Calculated properties

| Formula | Space group | Case | Functional | Remark | Result |
|---|---|---|---|---|---|
| Al2O3 | - | recoiling Al atom, corundum, PKA CN = 6 (O), N = 190 atoms, T = 0 K, impulse ~3° off [10-10] and 37° off a PKA→ligand vector, impact parameter b = 0.6 Å for the Al atom 2.7 Å ahead, one MD run with E_PKA = 88.7 eV | PBEsol on r2SCAN geometries | not checked against measurements | max. PE over trajectory frames (perfect lattice taken as zero) 55.49 eV |
| AlN | P6_3mc, No. 186 | recoiling N atom, hexagonal wurtzite lattice, struck atom bound to 4 aluminum atoms, cell of 192 atoms at 0 K, knocked towards one of them at roughly 3° to the bond line, 3° from heading straight for a bonded atom and 71° from the hexagonal axis, initial line of flight missing the aluminum atom 1.9 Å ahead by 0.1 Å, a single recoil of 39.1 eV | r2SCAN molecular dynamics | - | PE at 2.42 fs, referenced to the perfect lattice 6.94 eV; PE at 3.41 fs, referenced to the perfect lattice 16.76 eV; PE at 5.69 fs, referenced to the perfect lattice 23.73 eV; PE at 7.99 fs, referenced to the perfect lattice 7.00 eV; PE at 12.07 fs, referenced to the perfect lattice 6.33 eV; PE at 17.24 fs, referenced to the perfect lattice 10.76 eV |
| Si | Fd-3m, No. 227 | recoiling Si atom, PKA bonded to 4 Si, 144-atom supercell, T = 0 K, recoil about 3° off [100] and 52° from the direction to a bonded neighbor, impact parameter 1.9 Å with the Si atom 1.4 Å ahead, single trajectory at a PKA energy of 15.7 eV | RPBE on r2SCAN geometries | not checked against measurements | max. PE over trajectory frames (perfect lattice taken as zero) 12.75 eV |
| SiC | P6_3mc, No. 186 | recoiling Si atom, 4H phase, one MD run in a 192-atom cell at 0 K, primary knock-on atom at one of the nonequivalent lattice sites with 4 carbon neighbours, launched with 24.8 eV roughly 3° from [10-10] and 17° from head-on with a bonded atom, its line of flight missing the carbon atom 1.8 Å ahead by 0.5 Å | r2SCAN molecular dynamics | - | PE at 36.67 fs, referenced to the perfect lattice 21.45 eV; PE at 56.3 fs, referenced to the perfect lattice 20.14 eV; PE at 81.55 fs, referenced to the perfect lattice 17.37 eV; PE at 124.29 fs, referenced to the perfect lattice 16.16 eV; PE at 183.89 fs, referenced to the perfect lattice 14.90 eV; PE at 275.17 fs, referenced to the perfect lattice 13.74 eV |
| HfO2 | - | recoiling O atom, monoclinic baddeleyite structure, axes a < b < c, β = 99°, bonded to 4 Hf, 192-atom cell at 0 K, kicked along [-1 0.34 0.28], 20° from pointing at a bonded neighbour, on a line that passes 0.7 Å from the Hf atom 2.0 Å ahead, one trajectory after a recoil of 29.7 eV | HSE06 on r2SCAN geometries | not checked against measurements; the pseudopotentials are a few % off in the closest collision | max. PE over trajectory frames (perfect lattice taken as zero) 21.54 eV |
| Si3N4 | - | recoiling Si atom, one simulation in a β-Si3N4-type supercell of 182 atoms at 0 K, atom bound to 4 N atoms given 56.3 eV of kinetic energy in the [-0.11 -0.13 0.24 1] direction, 23° off the direction of a bonded atom, along a line passing 0.7 Å from the N atom 1.6 Å further on | HSE06 on r2SCAN geometries | not checked against measurements | max. PE over trajectory frames (perfect lattice taken as zero) 43.12 eV |
| Si2N2O | - | recoiling O atom, sinoite lattice with c < b < a, 2-fold Si-coordinated site, cell size 200 atoms, temperature 0 K, knock-on direction ca. 3° off [0-10], 100° off the vector to a bonded neighbour, one simulation with 13.1 eV transferred to the struck atom | RPBE on r2SCAN geometries | not checked against measurements | max. PE over trajectory frames (perfect lattice taken as zero) 10.52 eV |
| SiO2 | - | recoiling O atom, low-quartz structure, supercell of 180 atoms at 0 K, struck atom bound to 2 Si and launched with 15.7 eV along [0.1 0.09 -0.19 1], 54° from the vector to a bonded atom, Si at forward distance 1.0 Å and lateral offset 1.3 Å, one simulation | PBEsol on r2SCAN geometries | not checked against measurements | max. PE over trajectory frames (perfect lattice taken as zero) 11.94 eV |